DFT results

Q: What does AMSET without the carriers' screening of phonons (r2SCAN's bands fitted to HSE06's, with spin-orbit coupling) give for Cu<sub>2</sub>HgSiSe<sub>2</sub>S<sub>2</sub> in No. 5?
A: The ratio of POP to total scattering rate for electrons in the pristine crystal at T = 600 K is 95 %, the best-to-worst-axis S²σ ratio at 600 K from AMSET, at the electron concentration that maximizes the best-axis S²σ is 1.7, the maximum n-type power factor along the best axis at 600 K (AMSET) is 5.9 μW/(cm K²), the electrical conductivity at an electron concentration of 10¹⁹ cm⁻³ and 600 K (AMSET) is 144 S/cm and the electron mobility at n = 10¹⁹ cm⁻³ and 600 K (AMSET) is 90 cm²/Vs.

Q: What does AMSET without the carriers' screening of phonons (r2SCAN's bands fitted to HSE06's, with spin-orbit coupling) give for sulvanite-type copper vanadium selenide?
A: The ratio of POP to total scattering rate for electrons in the pristine crystal at T = 600 K is 70 %, the best-to-worst-axis S²σ ratio at 600 K from AMSET, at the electron concentration that maximizes the best-axis S²σ is 1.0, the maximum n-type power factor along the best axis at 600 K (AMSET) is 20.4 μW/(cm K²), the electrical conductivity at an electron concentration of 10¹⁹ cm⁻³ and 600 K (AMSET) is 10 S/cm and the electron mobility at n = 10¹⁹ cm⁻³ and 600 K (AMSET) is 6 cm²/Vs.

Q: What does AMSET without the carriers' screening of phonons (r2SCAN's bands fitted to HSE06's, with spin-orbit coupling) give for indium monophosphide?
A: The ratio of POP to total scattering rate for electrons in the pristine crystal at T = 600 K is 95 %, the best-to-worst-axis S²σ ratio at 600 K from AMSET, at the electron concentration that maximizes the best-axis S²σ is 1.0, the maximum n-type power factor along the best axis at 600 K (AMSET) is 8.3 μW/(cm K²), the electrical conductivity at an electron concentration of 10¹⁹ cm⁻³ and 600 K (AMSET) is 571 S/cm and the electron mobility at n = 10¹⁹ cm⁻³ and 600 K (AMSET) is 356 cm²/Vs.

Task: estimate the AMSET without the carriers' screening of phonons (r2SCAN's bands fitted to HSE06's, with spin-orbit coupling) result for TlBiSe2 in R-3m.
Answer: ratio of POP to total scattering rate for electrons in the pristine crystal at T = 600 K 97 %, best-to-worst-axis S²σ ratio at 600 K from AMSET, at the electron concentration that maximizes the best-axis S²σ 1.0, maximum n-type power factor along the best axis at 600 K (AMSET) 13.7 μW/(cm K²), electrical conductivity at an electron concentration of 10¹⁹ cm⁻³ and 600 K (AMSET) 138 S/cm and electron mobility at n = 10¹⁹ cm⁻³ and 600 K (AMSET) 85 cm²/Vs

Task: estimate the AMSET without the carriers' screening of phonons (r2SCAN's bands fitted to HSE06's, with spin-orbit coupling) result for FeSbSe in No. 14.
Answer: ratio of POP to total scattering rate for electrons in the pristine crystal at T = 600 K 75 %, best-to-worst-axis S²σ ratio at 600 K from AMSET, at the electron concentration that maximizes the best-axis S²σ 2.8, maximum n-type power factor along the best axis at 600 K (AMSET) 79.7 μW/(cm K²), electrical conductivity at an electron concentration of 10¹⁹ cm⁻³ and 600 K (AMSET) 12 S/cm and electron mobility at n = 10¹⁹ cm⁻³ and 600 K (AMSET) 8 cm²/Vs

Q: What does AMSET without the carriers' screening of phonons (r2SCAN's bands fitted to HSE06's, with spin-orbit coupling) give for BeZnSi<sub>2</sub>As<sub>4</sub> in No. 82?
A: The ratio of POP to total scattering rate for electrons in the pristine crystal at T = 600 K is 88 %, the best-to-worst-axis S²σ ratio at 600 K from AMSET, at the electron concentration that maximizes the best-axis S²σ is 1.0, the maximum n-type power factor along the best axis at 600 K (AMSET) is 62.8 μW/(cm K²), the electrical conductivity at an electron concentration of 10¹⁹ cm⁻³ and 600 K (AMSET) is 192 S/cm and the electron mobility at n = 10¹⁹ cm⁻³ and 600 K (AMSET) is 120 cm²/Vs.

Q: What does AMSET without the carriers' screening of phonons (r2SCAN's bands fitted to HSE06's, with spin-orbit coupling) give for Mg8ZnN6 in P63/mcm?
A: The ratio of POP to total scattering rate for electrons in the pristine crystal at T = 600 K is 100 %, the best-to-worst-axis S²σ ratio at 600 K from AMSET, at the electron concentration that maximizes the best-axis S²σ is 1.2, the maximum n-type power factor along the best axis at 600 K (AMSET) is 3.0 μW/(cm K²), the electrical conductivity at an electron concentration of 10¹⁹ cm⁻³ and 600 K (AMSET) is 82 S/cm and the electron mobility at n = 10¹⁹ cm⁻³ and 600 K (AMSET) is 51 cm²/Vs.

Q: What does AMSET without the carriers' screening of phonons (r2SCAN's bands fitted to HSE06's, with spin-orbit coupling) give for Ba4In2Te2Se5 in P4/mbm?
A: The ratio of POP to total scattering rate for electrons in the pristine crystal at T = 600 K is 94 %, the best-to-worst-axis S²σ ratio at 600 K from AMSET, at the electron concentration that maximizes the best-axis S²σ is 4.0, the maximum n-type power factor along the best axis at 600 K (AMSET) is 4.4 μW/(cm K²), the electrical conductivity at an electron concentration of 10¹⁹ cm⁻³ and 600 K (AMSET) is 1 S/cm and the electron mobility at n = 10¹⁹ cm⁻³ and 600 K (AMSET) is 1 cm²/Vs.

Task: estimate the AMSET without the carriers' screening of phonons (r2SCAN's bands fitted to HSE06's, with spin-orbit coupling) result for CdIn<sub>2</sub>GeN<sub>4</sub> in No. 121.
Answer: ratio of POP to total scattering rate for electrons in the pristine crystal at T = 600 K 93 %, best-to-worst-axis S²σ ratio at 600 K from AMSET, at the electron concentration that maximizes the best-axis S²σ 1.0, maximum n-type power factor along the best axis at 600 K (AMSET) 5.2 μW/(cm K²), electrical conductivity at an electron concentration of 10¹⁹ cm⁻³ and 600 K (AMSET) 302 S/cm and electron mobility at n = 10¹⁹ cm⁻³ and 600 K (AMSET) 188 cm²/Vs

Task: estimate the AMSET without the carriers' screening of phonons (r2SCAN's bands fitted to HSE06's, with spin-orbit coupling) result for Ag<sub>2</sub>MgSiSe<sub>4</sub> in No. 121.
Answer: ratio of POP to total scattering rate for electrons in the pristine crystal at T = 600 K 94 %, best-to-worst-axis S²σ ratio at 600 K from AMSET, at the electron concentration that maximizes the best-axis S²σ 1.1, maximum n-type power factor along the best axis at 600 K (AMSET) 4.7 μW/(cm K²), electrical conductivity at an electron concentration of 10¹⁹ cm⁻³ and 600 K (AMSET) 128 S/cm and electron mobility at n = 10¹⁹ cm⁻³ and 600 K (AMSET) 80 cm²/Vs

Task: estimate the AMSET without the carriers' screening of phonons (r2SCAN's bands fitted to HSE06's, with spin-orbit coupling) result for aluminium monoselenide in No. 194.
Answer: ratio of POP to total scattering rate for electrons in the pristine crystal at T = 600 K 88 %, best-to-worst-axis S²σ ratio at 600 K from AMSET, at the electron concentration that maximizes the best-axis S²σ 1.2, maximum n-type power factor along the best axis at 600 K (AMSET) 22.5 μW/(cm K²), electrical conductivity at an electron concentration of 10¹⁹ cm⁻³ and 600 K (AMSET) 52 S/cm and electron mobility at n = 10¹⁹ cm⁻³ and 600 K (AMSET) 33 cm²/Vs

Q: What does AMSET without the carriers' screening of phonons (r2SCAN's bands fitted to HSE06's, with spin-orbit coupling) give for LiGeSbTe<sub>3</sub> in No. 156?
A: The ratio of POP to total scattering rate for electrons in the pristine crystal at T = 600 K is 92 %, the best-to-worst-axis S²σ ratio at 600 K from AMSET, at the electron concentration that maximizes the best-axis S²σ is 2.5, the maximum n-type power factor along the best axis at 600 K (AMSET) is 23.8 μW/(cm K²), the electrical conductivity at an electron concentration of 10¹⁹ cm⁻³ and 600 K (AMSET) is 66 S/cm and the electron mobility at n = 10¹⁹ cm⁻³ and 600 K (AMSET) is 41 cm²/Vs.

Q: What does AMSET without the carriers' screening of phonons (r2SCAN's bands fitted to HSE06's, with spin-orbit coupling) give for ZnSiAsP in No. 24?
A: The ratio of POP to total scattering rate for electrons in the pristine crystal at T = 600 K is 94 %, the best-to-worst-axis S²σ ratio at 600 K from AMSET, at the electron concentration that maximizes the best-axis S²σ is 1.4, the maximum n-type power factor along the best axis at 600 K (AMSET) is 45.2 μW/(cm K²), the electrical conductivity at an electron concentration of 10¹⁹ cm⁻³ and 600 K (AMSET) is 148 S/cm and the electron mobility at n = 10¹⁹ cm⁻³ and 600 K (AMSET) is 92 cm²/Vs.

Task: estimate the AMSET without the carriers' screening of phonons (r2SCAN's bands fitted to HSE06's, with spin-orbit coupling) result for Tl<sub>2</sub>ThTe<sub>3</sub> in No. 12.
Answer: ratio of POP to total scattering rate for electrons in the pristine crystal at T = 600 K 98 %, best-to-worst-axis S²σ ratio at 600 K from AMSET, at the electron concentration that maximizes the best-axis S²σ 1.2, maximum n-type power factor along the best axis at 600 K (AMSET) 5.9 μW/(cm K²), electrical conductivity at an electron concentration of 10¹⁹ cm⁻³ and 600 K (AMSET) 4 S/cm and electron mobility at n = 10¹⁹ cm⁻³ and 600 K (AMSET) 2 cm²/Vs

Q: What does AMSET without the carriers' screening of phonons (r2SCAN's bands fitted to HSE06's, with spin-orbit coupling) give for arsenopyrite-type RuSbTe in P21/c?
A: The ratio of POP to total scattering rate for electrons in the pristine crystal at T = 600 K is 78 %, the best-to-worst-axis S²σ ratio at 600 K from AMSET, at the electron concentration that maximizes the best-axis S²σ is 2.0, the maximum n-type power factor along the best axis at 600 K (AMSET) is 52.8 μW/(cm K²), the electrical conductivity at an electron concentration of 10¹⁹ cm⁻³ and 600 K (AMSET) is 10 S/cm and the electron mobility at n = 10¹⁹ cm⁻³ and 600 K (AMSET) is 6 cm²/Vs.

Q: What does AMSET without the carriers' screening of phonons (r2SCAN's bands fitted to HSE06's, with spin-orbit coupling) give for Ba<sub>2</sub>ZnAs<sub>2</sub> in No. 72?
A: The ratio of POP to total scattering rate for electrons in the pristine crystal at T = 600 K is 98 %, the best-to-worst-axis S²σ ratio at 600 K from AMSET, at the electron concentration that maximizes the best-axis S²σ is 1.7, the maximum n-type power factor along the best axis at 600 K (AMSET) is 14.7 μW/(cm K²), the electrical conductivity at an electron concentration of 10¹⁹ cm⁻³ and 600 K (AMSET) is 16 S/cm and the electron mobility at n = 10¹⁹ cm⁻³ and 600 K (AMSET) is 10 cm²/Vs.

Q: What does AMSET without the carriers' screening of phonons (r2SCAN's bands fitted to HSE06's, with spin-orbit coupling) give for ZnBeSe<sub>2</sub> in No. 122?
A: The ratio of POP to total scattering rate for electrons in the pristine crystal at T = 600 K is 97 %, the best-to-worst-axis S²σ ratio at 600 K from AMSET, at the electron concentration that maximizes the best-axis S²σ is 1.0, the maximum n-type power factor along the best axis at 600 K (AMSET) is 15.2 μW/(cm K²), the electrical conductivity at an electron concentration of 10¹⁹ cm⁻³ and 600 K (AMSET) is 72 S/cm and the electron mobility at n = 10¹⁹ cm⁻³ and 600 K (AMSET) is 45 cm²/Vs.

Q: What does AMSET without the carriers' screening of phonons (r2SCAN's bands fitted to HSE06's, with spin-orbit coupling) give for half-Heusler hafnium nickel stannide?
A: The ratio of POP to total scattering rate for electrons in the pristine crystal at T = 600 K is 98 %, the best-to-worst-axis S²σ ratio at 600 K from AMSET, at the electron concentration that maximizes the best-axis S²σ is 1.0, the maximum n-type power factor along the best axis at 600 K (AMSET) is 86.9 μW/(cm K²), the electrical conductivity at an electron concentration of 10¹⁹ cm⁻³ and 600 K (AMSET) is 179 S/cm and the electron mobility at n = 10¹⁹ cm⁻³ and 600 K (AMSET) is 108 cm²/Vs.

Task: estimate the AMSET without the carriers' screening of phonons (r2SCAN's bands fitted to HSE06's, with spin-orbit coupling) result for ordered Ge<sub>0.5</sub>Si<sub>0.5</sub>O<sub>2</sub> in No. 82.
Answer: ratio of POP to total scattering rate for electrons in the pristine crystal at T = 600 K 94 %, best-to-worst-axis S²σ ratio at 600 K from AMSET, at the electron concentration that maximizes the best-axis S²σ 1.0, maximum n-type power factor along the best axis at 600 K (AMSET) 1.7 μW/(cm K²), electrical conductivity at an electron concentration of 10¹⁹ cm⁻³ and 600 K (AMSET) 15 S/cm and electron mobility at n = 10¹⁹ cm⁻³ and 600 K (AMSET) 9 cm²/Vs

Q: What does AMSET without the carriers' screening of phonons (r2SCAN's bands fitted to HSE06's, with spin-orbit coupling) give for SrAg<sub>2</sub>GeSe<sub>4</sub> in No. 23?
A: The ratio of POP to total scattering rate for electrons in the pristine crystal at T = 600 K is 97 %, the best-to-worst-axis S²σ ratio at 600 K from AMSET, at the electron concentration that maximizes the best-axis S²σ is 1.7, the maximum n-type power factor along the best axis at 600 K (AMSET) is 5.9 μW/(cm K²), the electrical conductivity at an electron concentration of 10¹⁹ cm⁻³ and 600 K (AMSET) is 65 S/cm and the electron mobility at n = 10¹⁹ cm⁻³ and 600 K (AMSET) is 40 cm²/Vs.

Q: What does AMSET without the carriers' screening of phonons (r2SCAN's bands fitted to HSE06's, with spin-orbit coupling) give for CsLuZnTe3 in Cmcm?
A: The ratio of POP to total scattering rate for electrons in the pristine crystal at T = 600 K is 97 %, the best-to-worst-axis S²σ ratio at 600 K from AMSET, at the electron concentration that maximizes the best-axis S²σ is 892.3, the maximum n-type power factor along the best axis at 600 K (AMSET) is 17.5 μW/(cm K²), the electrical conductivity at an electron concentration of 10¹⁹ cm⁻³ and 600 K (AMSET) is 20 S/cm and the electron mobility at n = 10¹⁹ cm⁻³ and 600 K (AMSET) is 12 cm²/Vs.

Task: estimate the AMSET without the carriers' screening of phonons (r2SCAN's bands fitted to HSE06's, with spin-orbit coupling) result for ordered CuIn<sub>0.5</sub>Al<sub>0.5</sub>SeS in No. 1.
Answer: ratio of POP to total scattering rate for electrons in the pristine crystal at T = 600 K 95 %, best-to-worst-axis S²σ ratio at 600 K from AMSET, at the electron concentration that maximizes the best-axis S²σ 1.1, maximum n-type power factor along the best axis at 600 K (AMSET) 6.3 μW/(cm K²), electrical conductivity at an electron concentration of 10¹⁹ cm⁻³ and 600 K (AMSET) 170 S/cm and electron mobility at n = 10¹⁹ cm⁻³ and 600 K (AMSET) 106 cm²/Vs

Task: estimate the AMSET without the carriers' screening of phonons (r2SCAN's bands fitted to HSE06's, with spin-orbit coupling) result for ordered ZnTe<sub>0.125</sub>Se<sub>0.875</sub> in No. 216.
Answer: ratio of POP to total scattering rate for electrons in the pristine crystal at T = 600 K 97 %, best-to-worst-axis S²σ ratio at 600 K from AMSET, at the electron concentration that maximizes the best-axis S²σ 1.0, maximum n-type power factor along the best axis at 600 K (AMSET) 4.4 μW/(cm K²), electrical conductivity at an electron concentration of 10¹⁹ cm⁻³ and 600 K (AMSET) 184 S/cm and electron mobility at n = 10¹⁹ cm⁻³ and 600 K (AMSET) 115 cm²/Vs